Task: estimate the r2SCAN+U result for K2LaCeO4 (P2/m, #10).
Answer: electron density-of-states effective mass 1.4 mₑ, effective conduction band density of states (300 K) 4.3e+19 cm^-3, energy separation to the next conduction band of the same spin 0.02 eV, m_h* (DOS) 29 mₑ, valence-band effective DOS at room temperature 3.8e+21 cm^-3 and E(VB) − E(VB−1) in the spin channel of the valence-band maximum 2.88 eV

Task: estimate the DFT (r2SCAN) result for SrYCuS3 (Pnma, #62).
Answer: electron density-of-states effective mass 0.72 mₑ, effective conduction band density of states (300 K) 1.5e+19 cm^-3, energy offset of the second conduction band from the first 0.29 eV, effective mass of holes 1.1 mₑ, m_h* (DOS) 1.3 mₑ and valence-band effective DOS at room temperature 3.9e+19 cm^-3